First-principles data

* Ga₂O₃ in Pnma, orthorhombic, lattice fixed to that of Sc₂O₃: TASK (remark: doubtful: the cells may differ in a second way, such as a distortion that only some of them made, so their differences needn't come from the stated change) theoretical Eg^dir 2.498 eV; vs observed: unstrained Ga2O3 (β, monoclinic, C2/m): smallest direct gap = 4.76 eV